First-principles data

compound, space group, case, method, result
(011)-oriented MoMnAs₂ surface, "Pmn2₁, no. 31", -, r2SCAN, E_ads(H) from r2SCAN -0.87 eV; energy of adsorption of OH (r²SCAN meta-GGA) -1.293 eV; E_ads(H) − E_ads(OH) (r²SCAN) 0.43 eV
(0001)-oriented Co₃Ni surface, "P6₃/mmc, no. 194", -, r2SCAN, E_ads(H) from r2SCAN -0.602 eV; energy of adsorption of CO (r²SCAN meta-GGA) -1.73 eV; E_ads(H) − E_ads(CO) (r²SCAN) 1.13 eV
(0001)-oriented TiAuAl surface, "P6₃/mmc, no. 194", -, r2SCAN, E_ads(H) from r2SCAN -0.05 eV; E_ads(S) from r2SCAN -2.66 eV; difference in adsorption energies (H minus S) at the r²SCAN level 2.61 eV
(010)-oriented Zr₂Ni₃ surface, "Cmcm, no. 63", slab: large, r2SCAN, E_ads(H) from r2SCAN -0.87 eV